DFT results

Formula  Symmetry  Case  Method  Result
GeSn2N4  I-42d, tetragonal  -  PBE  average electron effective mass 0.10 m0
HfO2  Pbca  (001) surface, 5.1 Å film  PET-OMAD-S (machine-learned potential)  surface energy γ 1.63 J m⁻²
(0001)-oriented Cu3Sn surface  P6_3/mmc, hexagonal  10.8 Å thick layer  PBE  average nearest-neighbour interatomic distance 2.641 Å; separation of the film's two opposite outermost atomic planes 9.167 Å; shortest nearest-neighbor distance 2.585 Å
Mo6GaSb  Pm-3  neutral Sb vacancy, 32-atom cell  PBE  density of states within about 0.4 eV of the Fermi energy 0.540 states/eV per atom
Y2TeO6  R-3, rhombohedral  neutral H(i) defect, periodic cell with 36 atoms  PBE  M_tot per cell 1 Bohr magnetons; max. atomic spin moment ms 0.218 Bohr magnetons
1T-SnSe2  P-3m1  sheet, 1 layer  PBE+D3(BJ)  cleaving energy 0.37 J m⁻²
H4MgCdO4  C2/m, monoclinic  -  r2SCAN+D4  average electron effective mass 0.38 m0
MgZnO2  P3m1  N substituting for O (site 1 of 8), 4.17% N  PBE  M_tot per cell 1 Bohr magnetons